{"formula": "(100)-oriented orthorhombic Mn2CoAl2B2 surface", "sg": "Cmmm", "case": "4.3 Å thick layer", "xc": "HSE12s", "computed band gap [eV]": 0.00}
{"formula": "Fe2RhAu", "case": "thin (100)-oriented layer, approximately 8 Å in thickness, {110}-oriented with respect to the parent tetragonal axes", "xc": "PBEsol+DMFT", "computed band gap [eV]": 0.00}
{"formula": "Sc2In3N5", "sg": "R3m", "xc": "HISS", "computed band gap [eV]": 2.41}
{"formula": "ZrS3", "case": "isolated sheet", "xc": "hybrid DFT (HSE06)", "computed band gap [eV]": 2.07}